Computed values

WSi2 [I4/mmm], P migration by the interstitial mechanism, on the way P takes a site of Si and pushes that atom out, in the slowest direction, within the (001) plane; r2SCAN+rVV10 + harmonic transition-state theory on rescaled r2SCAN geometries and vibrations (remark: not checked against measurements; most of the impurity would be trapped at vacancies, so a measured diffusivity would be lower; reaching this path from the most stable site may cost more); log10 of the diffusivity in m²/s (100 °C) -27.3; log10 of the diffusivity in m²/s (400 °C) -18.0; log10 of the diffusivity in m²/s (800 °C) -13.7; activation energy of diffusion (Arrhenius slope at 400 °C) 1.55 eV; log10 of the diffusion prefactor D0 in m²/s (400 °C) -6.4
orthorhombic titanium disilicide [Cmcm, no. 63], Ar_i migration, Ar kicks out Si and occupies its site during migration, slowest axis ∥ [010]; r2SCAN+rVV10 + harmonic transition-state theory on rescaled r2SCAN geometries and vibrations (remark: not checked against measurements; the lowest interstitial has a host atom off its site, which may take a high barrier to reach; the small cell strains the interstitial, raising its energy; the small cell strains the saddle, raising its energy; the barrier within one plane is at rougher settings; one saddle of the network is mostly a move of host atoms, with an assumed prefactor; one hop wasn't confirmed by a DFT saddle, so a barrier may be higher; a lower path may have been missed; most of the impurity would be trapped at vacancies, so a measured diffusivity would be lower; reaching this path from the most stable site may cost more); log10 of the diffusivity in m²/s (100 °C) -34.1; log10 of the diffusivity in m²/s (400 °C) -21.9; log10 of the diffusivity in m²/s (800 °C) -16.4; activation energy of diffusion (Arrhenius slope at 400 °C) 2.01 eV; log10 of the diffusion prefactor D0 in m²/s (400 °C) -6.9
an extra O atom in amorphous Mo36Si18N46, mean over cells, no tunneling; r2SCAN + harmonic transition-state theory (remark: not checked against measurements; the glass itself settled at a saddle, which makes this unsure; a most stable site has a host atom moved to another place, and a lower one may have been missed; for H in metallic glasses such barriers are mostly above the measured ones; a learned potential made the glass; may be off by several orders of magnitude); log10 of the diffusivity in m²/s (25 °C) -59.0; log10 of the diffusivity in m²/s (100 °C) -48.5; log10 of the diffusivity in m²/s (400 °C) -29.9
TiAlN2 [I41/amd], He migration by the interstitial mechanism, in the slowest direction, within the (001) plane; r2SCAN+rVV10 + harmonic transition-state theory on rescaled r2SCAN geometries and vibrations (remark: not checked against measurements; most of the impurity would be trapped at vacancies, so a measured diffusivity would be lower); log10 of the diffusivity in m²/s (100 °C) -11.7; log10 of the diffusivity in m²/s (400 °C) -9.5; log10 of the diffusivity in m²/s (800 °C) -8.5; activation energy of diffusion (Arrhenius slope at 400 °C) 0.35 eV; log10 of the diffusion prefactor D0 in m²/s (400 °C) -6.9